{"formula": "tetragonal Ga4Al2P3As3", "sg": "P-4m2, #115", "xc": "PBE", "calculated smallest valence-to-conduction band gap at the same k-point [eV]": 1.178}
{"formula": "GeZr3O8", "sg": "R-3m", "xc": "LDA", "calculated smallest valence-to-conduction band gap at the same k-point [eV]": 2.188}
{"formula": "Sn3GeO8", "sg": "C2/m", "case": "-3% uniaxial strain along [100]", "xc": "HSE06@PBE", "calculated smallest valence-to-conduction band gap at the same k-point [eV]": 2.348}
{"formula": "tetragonal W3MoO12", "sg": "I4mm, #107", "case": "under biaxial strain of -1% in the (001) plane", "xc": "PBEsol", "calculated smallest valence-to-conduction band gap at the same k-point [eV]": 0.348}